| crystal | space group | system | theory | remark | result |
|---|---|---|---|---|---|
| Heusler GaTiCo₂ | - | (111) surface, terminated by half a plane of Co, with Ga beneath and, on the other side, terminated by half a plane of Co, with Ti beneath | DFT-r2SCAN | - | mean surface energy 2.70 J/m²; mean tensile surface stress averaged over directions 2.1 N/m |
| hexagonal InPt₂Y | P6₃/mmc, hexagonal | (0001) surface, Pt-terminated, with In beneath and, on the other side, Y-terminated, with Pt beneath | DFT-r2SCAN | - | mean surface energy 1.38 J/m²; mean tensile surface stress averaged over directions 0.3 N/m |
| monoclinic Ge₂SiO₆ | C2/c, monoclinic | Si_{Ge} center, Δμ at the growth limit of lowest defect ΔH_f | r²SCAN with HSE06 band edges | Its formation energy is below zero at every Fermi level, so either the crystal takes up this defect in bulk, or a competing phase that would limit it isn't listed | formation energy with Fermi level in mid gap -0.37 eV |
| TaCoP | Pnma | - | DFT-r2SCAN | - | calculated band gap with spin-orbit coupling 0.00 eV |
| hexagonal MoS₂ | P6₃/mmc, hexagonal | F_{S} center, Δμ at the growth limit of lowest defect ΔH_f | r²SCAN+rVV10 with HSE06 band edges | The perfect crystal gains by a distortion that a defect or a carrier set off in another calculation, so it is probably unstable at 0 K, and these numbers are for the undistorted form | formation energy with Fermi level at valence band top (charge +1) 0.60 eV; formation energy with Fermi level at valence band top (charge 0) 1.36 eV; formation energy with Fermi level at valence band top (charge -1) 3.10 eV |
| tetragonal Zn₃MgSe₄ | I-42m, tetragonal | Mg_{Zn} center, defect at 4d (0, 0.5, 0.25), synthesis conditions under which it forms most readily | r²SCAN with HSE06 band edges | - | formation energy with Fermi level at valence band top (charge 0) 0.01 eV |
| stannite-type SnZnCu₂S₄ | - | Sb_{Sn} center | r²SCAN with HSE06 band edges | - | transition level above valence band (+1/0) 0.61 eV; transition level below conduction band (+1/0) 0.55 eV; transition level above valence band (0/-1) 1.13 eV; transition level below conduction band (0/-1) 0.03 eV |
| monoclinic Sn₉TiO₂₀ | C2/m, monoclinic | Pm_{Sn} center, 4i, frac. coords. 0.2 0 0.2, growth conditions minimizing the defect's E_form | r²SCAN with HSE06 band edges | further charges may be stable | formation energy with Fermi level at valence band top (charge +1) 3.44 eV; formation energy with Fermi level at valence band top (charge 0) 3.16 eV; formation energy with Fermi level at valence band top (charge -1) 4.00 eV |
| powellite (MoCaO₄) | - | Tb_{Ca} center | DFT-HSE06 | further charges may be stable | zero phonon line (hole capture at charge 0) 4.39 eV; relaxation energy (hole capture at charge 0) 1.01 eV; mean phonon energy (hole capture at charge 0) 87 meV; lower bound on the Huang Rhys factor (hole capture at charge 0) 11.6; classical barrier to nonradiative capture (hole capture at charge 0) 2.84 eV; emission peak if radiative (hole capture at charge 0) 3.38 eV |
| hexagonal Mo₂Se₃S | P-6m2, hexagonal | (0001) surface, S-terminated, with Mo beneath, from the bulk band edges | r²SCAN+rVV10 | - | electron affinity 4.91 eV |
| orthorhombic SrTeO₄ | Pbcn, orthorhombic | Cl_{O} center, on the 8d position, fractional coordinates 0.21, 0.33, 0.13 | DFT-HSE06 | - | transition level above valence band (+1/-1) 2.81 eV; transition level below conduction band (+1/-1) 1.51 eV |
| monoclinic Ir₃Ba₂O₁₀ | C2/m, monoclinic | (100) surface, terminated by half a plane of O, with O beneath | DFT-r2SCAN | - | outer atoms move out from slab middle (O) -0.20 Å |